DFT results

rev-vdW-DF2 gives the band of the O-H stretch of weakly hydrogen-bonded OH bonded to Si (the higher in wavenumber of 2 such; 3 modes per cell) at the reacting site before the step Al-O-H* + HfCl4 → Al-O-HfCl3* + HCl (earlier: AlMe3 monomer binds at O-H and loses Me as CH4, then H2O replaces the grafted group's Me with OH, releasing CH4 (twice)) on hydroxylated (101) face of α-cristobalite SiO2 with 4.9 OH nm⁻² present as single silanols (supercell cross-section 1.6 nm²) a ⟨d⟩ of the stretching bonds of 0.975 Å. r2SCAN+rVV10 predicts that the band of the C-C stretch of CH bonded to two C (mixed with the Si-C stretch of C bonded to two C and Si; bend of CH bonded to two C; the 4th highest in wavenumber of 4 such; one mode per cell) at the reacting site after the step Si-H* + SiPh(OMe)3 → Si-SiPh(OMe)2* + MeOH on H-saturated Si(100)-2×1 (two H per dimer, one on each Si) (supercell cross-section 1.2 nm²) (remark: the product may have lower forms) has a ⟨d⟩ of the stretching bonds of 1.398 Å, an axial component of the bond's Cartesian interatomic force constant of 30.7 eV/Å² and a portion of the band attributable to the stated motion of 37 %.